Crystal & System & Method & Remark & Result \\
\hline
bare RuAl(110) & ordered monolayer of the phosphonic acid C18H39O3P (R-PO(OH)2 → RPO3H* + ½ H2, R = octadecyl), 3.19 molecules per nm², 2 per cell & BEEF-vdW on rev-vdW-DF2 geometries & this kind of calculation missed its lab check; r2SCAN+rVV10's magnetism here may be an artefact; such changes were mostly too negative & work function shift relative to the uncoated surface -1.46 eV \\
clean copper (111) surface & ordered monolayer of the alcohol C10H5F17O (R-OH → RO* + ½ H2, R = 1H,1H,2H,2H-perfluorodecyl), surface density 2.6 molecules per nm², 1 in each cell & optB88-vdW on rev-vdW-DF2 geometries & this kind of calculation missed its lab check; such changes were mostly too negative; noisy by about 0.05 eV & work function shift relative to the uncoated surface 0.19 eV \\
unpassivated (10-10) face of wurtzite ZnO & ordered monolayer of the amine C4H11N (R-NH2 → RNH2*, R = butyl), surface density 2.98 molecules per nm², 1 in each cell & rev-vdW-DF2 & this kind of calculation missed its lab check; such changes were mostly too negative & Φ_coated − Φ_uncoated (step in E_vac at zero band bending) -2.05 eV \\
clean tantalum (110) surface & ordered monolayer of the sulfonic acid C8H18O3S (R-SO3H → RSO3* + ½ H2, R = octyl), surface density 3.72 molecules per nm², 2 in each cell & r2SCAN+rVV10 on rev-vdW-DF2 geometries & this kind of calculation missed its lab check; such changes were mostly too negative; its size may be too small, as electrons may leak into the layer & work function shift relative to the uncoated surface -3.52 eV \\
bare ZrN(100) & ordered monolayer of the phosphonic acid C8H19O3P (R-PO(OH)2 → RPO3H* + ½ H2, R = octyl), 4.77 molecules per nm², 1 per cell & BEEF-vdW on rev-vdW-DF2 geometries & this kind of calculation missed its lab check; such changes were mostly too negative & work function shift relative to the uncoated surface 0.27 eV \\
clean anatase TiO2(101) surface & ordered monolayer of the thiol C6H6S (R-SH → RS* + H*, R = phenyl, H* on a surface anion), surface density 5.17 molecules per nm², 2 in each cell & rev-vdW-DF2 & this kind of calculation missed its lab check; such changes were mostly too negative; not every molecule is bonded to the surface; protons moved, so the layer isn't quite the equation's product & Φ_coated − Φ_uncoated (step in E_vac at zero band bending) -1.34 eV \\
uncoated W2N(001) in the tetragonal β-Mo2N structure type & ordered monolayer of the amine C12H27N (R-NH2 → RNH2*, R = dodecyl), surface density 3.64 molecules per nm², 2 in each cell & rev-vdW-DF2 & this kind of calculation missed its lab check; such changes were mostly too negative & work function shift relative to the uncoated surface -2.23 eV \\
unfunctionalized AlN(10-10) & ordered monolayer of the carboxylic acid C13H26O2 (R-COOH → RCOO* + H*, R = dodecyl, H* on a surface anion), surface density 4.32 molecules per nm², 2 in each cell & BEEF-vdW on rev-vdW-DF2 geometries & this kind of calculation missed its lab check; such changes were mostly too negative & Φ_coated − Φ_uncoated (step in E_vac at zero band bending) -0.39 eV \\
unfunctionalized GaN(10-10) & ordered monolayer of the phosphonic acid C8H19O3P (R-PO(OH)2 → RPO3H* + H*, R = octyl, H* on a surface anion), surface density 4.06 molecules per nm², 2 in each cell & r2SCAN+rVV10 on rev-vdW-DF2 geometries & this kind of calculation missed its lab check; such changes were mostly too negative; protons moved, so the layer isn't quite the equation's product & Φ_coated − Φ_uncoated (step in E_vac at zero band bending) 0.55 eV \\
unfunctionalized TiN(100) & ordered monolayer of the phosphonic acid C6H6F9O3P (R-PO(OH)2 → RPO3H* + ½ H2, R = 1H,1H,2H,2H-perfluorohexyl), surface density 3.2 molecules per nm², 2 in each cell & optB88-vdW on rev-vdW-DF2 geometries & this kind of calculation missed its lab check; such changes were mostly too negative; noisy by about 0.05 eV & work function shift relative to the uncoated surface 1.57 eV \\
clean gold (111) surface & ordered monolayer of the sulfonic acid C10H5F17O3S (R-SO3H → RSO3* + ½ H2, R = 1H,1H,2H,2H-perfluorodecyl), surface density 2.29 molecules per nm², 1 in each cell & rev-vdW-DF2 & this kind of calculation missed its lab check; such changes were mostly too negative; without the herringbone reconstruction & work function shift relative to the uncoated surface -0.48 eV \\
unmodified ZrO2(-111) in the monoclinic phase & ordered monolayer of the alcohol C10H5F17O (R-OH → RO* + H*, R = 1H,1H,2H,2H-perfluorodecyl, H* on a surface anion), surface density 3.38 molecules per nm², 3 in each cell & rev-vdW-DF2 & this kind of calculation missed its lab check; such changes were mostly too negative; protons moved, so the layer isn't quite the equation's product & Φ_coated − Φ_uncoated (step in E_vac at zero band bending) 0.01 eV \\